* addition reaction WOF4 + HCl → W(OH)ClF4 in the gas phase: transition-state theory with Eckart tunneling on ωB97M-V//ωB97X-D3(BJ) (remark: not checked against measurements; may be far slower at low pressure) log10(k_∞/k_coll) at 100 °C -15.5, log10(k_∞/k_coll) at 200 °C -13.1, log10(k_∞/k_coll) at 300 °C -11.5, log10(k_∞/k_coll) at 400 °C -10.3
* amorphous oxide of Ga and Zn in the atomic ratio 1:1, H atom (neighbours Zn at 1.63 Å (which has 2 O), Zn at 1.64 Å (3 O); nearest O at 2.76 and 2.82 Å) at an O vacancy holding one H (charge 0; as H on metal; the missing O was bonded to 1 Ga and 3 Zn; nearest metals Zn at 1.7 Å, Zn at 2.0 Å, Ga at 2.2 Å, Zn at 2.7 Å and Ga at 3.3 Å): LAK on r2SCAN geometries (remark: a learned potential made the glass; this form is never the stable one in HSE06) s-projected atomic spin population (PAW sphere) 0.028 electrons
* the aqueous conversion of [Cu(C3H5NO2S)(H2O)]⁻ (trigonal planar, singlet, ligand bound by 1 amine N and 1 thiol S) to [Cu(C3H6NO2S)(OH)]⁻ (linear, singlet, ligand bound by 1 thiol S, protonated at amine N), balanced by liquid water; ligand, in any protonation state: L-cysteinate: ωB97M-V/SMD//B3LYP-D4 with 12 explicit outer waters and a learned potential's vibrations (remark: not checked against measurements; unsure by about 10 kJ/mol) ΔG° at 25 °C 2.0 kJ mol⁻¹
* B1 magnesium oxide, oxygen self-interstitial (O_i), charge -2, atom: Mg with 7 O at 1.83 to 2.43 Å, 1.8 Å from the defect: HSE06 ΔSCF on r2SCAN geometries (remark: such values missed their lab check, which had only other elements; the frozen core may make Mg's shifts 10 to 20% too large) Mg 2p core-electron binding energy shift (ΔCEBE) relative to the pristine lattice -1.53 eV
* orthorhombic CaAg [Cmcm], (001) surface orientation, [100] transport direction, no grain boundaries, purely diffuse surface scattering: r2SCAN + a Boltzmann size-effect model (remark: not checked against measurements; its bulk resistivity comes from a calculation that missed its lab check) 295 K resistivity of a 5 nm-thick film 25.1 uOhm cm, 295 K resistivity of a 10 nm-thick film 20.5 uOhm cm, 295 K resistivity of a 20 nm-thick film 17.7 uOhm cm
* wurtzite AlN [P63mc], C on N's site, charge 0, spin 1/2, about Cs symmetry, nucleus: C with 4 Al at 1.93 to 2.03 Å, part of the defect and with the most spin: r2SCAN on HSE06 geometries N↑ − N↓ in the atom's Voronoi cell 0.600 electrons
* gaseous MoBr2, name: molybdenum dibromide: ωB97M-V without VV10//ωB97X-D3(BJ) (remark: not checked against measurements) α_iso (static, electronic) 13.2 Å3
* amorphous Si3N4 with 4.3 NH2 and 4.3 NH per nm², reaction N-H* + Mo(NMe2)4 → N-Mo(NMe2)3* + HNMe2 (Mo(NMe2)4 = tetrakis(dimethylamido)molybdenum), 1.16 nm² cell: rev-vdW-DF2//r2SCAN+rVV10 (remark: r2SCAN+rVV10 missed its lab check on barriers; its edge-sharing tetrahedra may be unusually reactive; one patch of a glass that a learned potential made; the adsorbed and transition states count from slightly different forms of the surface; the slab has a lower form) ΔE‡ (from the adsorbed state) 0.74 eV
* Si0.5Ge0.5(100)-(2×1) with its dimer atoms each bearing one H, etch step (*Ge)GeH3 + H(g) → *Ge• + GeH4(g) (H• breaking the last Ge-Ge back bond; once the site has reacted with 2 H2), in-plane supercell area: 1.22 nm2: rev-vdW-DF2//r2SCAN+rVV10 (remark: not checked against measurements; one random arrangement of the alloy) ΔE (separated reactants → separated products) -1.58 eV
* gaseous SnCpMe3, name: (cyclopentadienyl)trimethyltin: ωB97X-D3(BJ) Hirshfeld charge on Sn 0.53 e, Hirshfeld fragment charge of Cp -0.17 e, q_Hirshfeld per Me ligand -0.12 e
* gas-phase reaction ZrEt4 + H2S → ZrEt3(SH) + C2H6: transition-state theory on ωB97M(2)//PBE0-D3(BJ) (remark: not checked against measurements; the barrier from the reactants' complex may be much higher) log10 of the pseudo-first-order rate constant in s⁻¹ at 100 Pa of co-reactant and 200 °C 0.4, log10 of the pseudo-first-order rate constant in s⁻¹ at 100 Pa of co-reactant and 300 °C 0.5, log10 of the pseudo-first-order rate constant in s⁻¹ at 100 Pa of co-reactant and 400 °C 0.7
* SiH2OCH(CH3)2(ads) → CH3CH(CH3)O(ads) + SiH2(ads) on C49-TiSi2(021) (Si termination, a < c < b): harmonic transition-state theory on r2SCAN+rVV10//rev-vdW-DF2 (remark: the same calculation in rev-vdW-DF2 missed its lab check on barriers) log10 of the forward rate constant in s⁻¹ at 200 °C 9.3, log10 of the forward rate constant in s⁻¹ at 300 °C 9.8, log10 of the forward rate constant in s⁻¹ at 400 °C 10.2, log10(k_rev/s⁻¹) at 300 °C, per site at unit coverages 5.1
* hexagonal germanium dioxide, zinc in an interstitial position (Zn_i), chemical potentials referenced to the elemental phases: HSE06 (remark: a lower state may be missing; not checked against measurements) defect formation energy E^f for a mid-gap Fermi level -0.61 eV, ground-state defect charge for E_F − E_V = E_g/2 2 e, E_f(q = +2, E_F = E_VBM) -6.46 eV, E_f(q = 0, E_F = E_VBM) 1.87 eV
* reaction MoO2Cl2(OH2)⁺(g) → MoO2Cl(OH2)⁺(g) + Cl(g): ωB97M-V//ωB97X-D3(BJ) (remark: not checked against measurements) ΔE of dissociation at 0 K 0.88 eV
* gas-phase dissociation GeH3(NHMe) → GeH2(NHMe) + H: B2GP-PLYP-D3(BJ)//ωB97X-D3(BJ) (remark: not checked against measurements) BDE at 0 K 3.33 eV
* adsorbed Al atom on the Ca termination of C15 Al2Ca(100), bulk-terminated, minimum-surface-energy termination: r2SCAN (remark: this method missed its lab check on pure metals' adatoms; uses lower magnetic states in which it wasn't relaxed; this ideal face wouldn't be stable in equilibrium) E_m (slower of two perpendicular surface axes) 0.92 eV, activation energy of diffusion, formation plus migration (along the slower of two perpendicular surface axes, stoichiometric crystal at 300 °C) 1.18 eV, E_mig along the faster of two orthogonal surface directions 0.81 eV, activation energy of diffusion, formation plus migration (along the faster of two perpendicular surface axes, stoichiometric crystal at 300 °C) 1.08 eV
* O vacancy with added F near the interface of Al2O3 on Al0.25Ga0.75N(0001), 0.8 Å into amorphous Al2O3 from interface 1 (Ga face, (0001), of Al0.25Ga0.75N): HSE06 (remark: one site in one model; shallow levels aren't counted) defect charge q stable over the whole Al0.25Ga0.75N bandgap 1 e
* bixbyite indium oxide [Ia-3], oxygen self-interstitial (O_i), charge +2, C1 symmetry, local vibrational mode: the highest of 2: r2SCAN (remark: its lab check passed, but had no case like this) change in harmonic vibrational frequency upon ¹⁸O labeling of the ¹⁶O atom of the defect -29.9 cm⁻¹, Δω_harm (¹⁶O → ¹⁸O, one O at 1.44 Å from the defect O) -13.4 cm⁻¹
* otherwise H-passivated Ge(001)-2×1 surface, reaction AsH2C(CH3)3(g) → AsHC(CH3)3* + H* (dissociative adsorption) at the two atoms of one dimer (bare Ge and bare Ge), 2.56 nm² simulation cell: transition-state theory on RPBE//r2SCAN+rVV10 (remark: r2SCAN+rVV10 missed its lab check on barriers) lg(k/s⁻¹), adsorbed state → TS, at 300 °C 8.7
* CoCp(CO)2 adsorbed on α-quartz SiO2(0001) with 9.7 geminal silanols per nm², coverage 0.70 × 10¹⁴ cm⁻², molecular state: r2SCAN+rVV10 deformation energy of the surface 0.03 eV, distortion energy of the adsorbate, E_dist,ads 0.01 eV, E_int between the deformed adsorbate and surface -0.58 eV, adsorption energy contribution from nonlocal vdW correlation -0.36 eV
* Co(CH2CCH2)(CO)2* fragmentation step giving Co(CO)2* + CH2CCH2* on an Co(0001) slab: harmonic transition-state theory on optB88-vdW//rev-vdW-DF2 (remark: the same calculation in rev-vdW-DF2 missed its lab check on barriers) log10 of the forward rate constant in s⁻¹ at 200 °C 9.2, log10 of the forward rate constant in s⁻¹ at 300 °C 9.9, log10 of the forward rate constant in s⁻¹ at 400 °C 10.4
* gaseous Ir(PF3), name: (trifluorophosphine)iridium: ωB97M-V//ωB97X-D3(BJ) (remark: not checked against measurements; unsure, as CCSD(T) disagrees; includes a large, rough spin-orbit shift; a ground state's spin is unsure) adiabatic EA 0.94 eV, first VDE of the corresponding monoanion 1.14 eV
* rutile-structured TiO2 with 2 aluminum substituted for titanium and 1 missing oxygen atom per 8 formula units, (101) film, biaxial strain ε = -2%, minimum-energy configuration among those sampled, P1, ideal rutile coordinate system: LDA (remark: not checked against measurements; undoped rutile TiO2 comes out much too soft; includes local shifts around the defects) mean polar displacement Δ_Ti along a 0.024 Å, average Ti polar off-centering along b 0.025 Å, mean Ti polar displacement ⟨u_c⟩ 0.042 Å, ionic polarisation using formal charges 9.7 μC/cm²
* wurtzite GaN doped with Mg on 12.5% of cation sites and charge-compensated by vacancies on 4.17% of the N sites, σ = 0, single SQS configuration, Ga42Mg6N46: r2SCAN (remark: not checked against measurements) piezoelectrically stiffened longitudinal sound velocity along the c axis 7.72 km/s
* amorphous oxide of In and Ga in the atomic ratio 3:1, O atom (bonded to 3 In and 1 Ga; to 2 In and 1 Ga without the defect; 3.99 Å from the defect) at interstitial H (charge -1; as H on metal; nearest metals In at 1.8 Å, In at 1.9 Å, Ga at 2.8 Å, Ga at 3.2 Å and In at 3.5 Å): LAK on r2SCAN geometries (remark: such values missed their lab check; a learned potential made the glass; usually not the lowest form at this charge; the sign means little, as η is near 1) NQCC C_Q for ¹⁷O 2.47 MHz
* bare W(110), dicarbonyl(methylcyclopentadienyl)(nitrosyl)molybdenum adsorbed on a full inhibitor layer of (dimethylamino)trimethylsilane (bound by SiMe3(NMe2) → SiC5H14N* + ½ H2; 2.0 per nm²), less one molecule per cell,, 1.48 nm² cell: optB88-vdW//r2SCAN+rVV10 (remark: not checked against measurements) molecular E_ads, negative for exothermic adsorption -5.54 eV
* amorphous oxide of In and Zn in the atomic ratio 5:1, H atom (neighbours In at 1.92 Å (which has 5 O), In at 1.92 Å (5 O), In at 2.10 Å (5 O); nearest O at 2.35 and 2.43 Å) at interstitial H (charge -1; as H on metal; nearest metals In at 1.9 Å, In at 1.9 Å, In at 2.1 Å, In at 3.0 Å and In at 3.2 Å): HSE06 on r2SCAN geometries (remark: such values missed their lab check, which had only other elements; a learned potential made the glass; usually not the lowest form at this charge) ²H C_Q -0.040 MHz, quadrupolar asymmetry parameter η_Q 0.41
* the transition state of the gas-phase ligand exchange AlH(CH3)2 + Zn(C2H5)2 → AlH(C2H5)(CH3) + Zn(C2H5)(CH3), singlet path: ωB97X-D3(BJ) imaginary frequency magnitude 85 cm⁻¹, Al–Zn distance for the extra bond between the two reactants 2.42 Å, order of the additional aluminum-zinc bond between the two reacting species from Mayer analysis 0.19, Hirshfeld charge of the first reactant fragment -0.16 e
* reaction CNH* → NH* + C* on Si-terminated TiSi(210) (axes b < c < a): harmonic transition-state theory on RPBE//rev-vdW-DF2 log10 of the forward rate constant in s⁻¹ at 200 °C -0.1, log10 of the forward rate constant in s⁻¹ at 300 °C 2.2, log10 of the forward rate constant in s⁻¹ at 400 °C 3.9
* hexagonal osmium (Os) [P63/mmc], shear displacement of 1/3[1-100] across the (0001) slip plane: PBEsol on r2SCAN geometries (remark: not checked against measurements) unstable stacking fault energy γ_usf with relaxation only normal to the slip plane 1355 mJ/m², γ-surface energy at the full slip vector, atoms relaxed only perpendicular to the slip plane 792 mJ/m²
* C(CH)CCHCHCH ring adsorbed on Pt(111): rev-vdW-DF2 net QTAIM charge on the adsorbate -0.14 e, adsorbate-induced work function change, one adsorbate per 1.29 nm² -0.79 eV, highest-frequency harmonic mode of the adsorbate 3127 cm⁻¹
* cubic titanium nitride (TiN) [Fm-3m], vacancy-mediated aluminum diffusion, on the Ti sublattice, in a pair with one Ti vacancy: RPBE on r2SCAN geometries (remark: the same calculation in r2SCAN missed its lab check) activation energy for diffusion with a frozen-in vacancy concentration 3.36 eV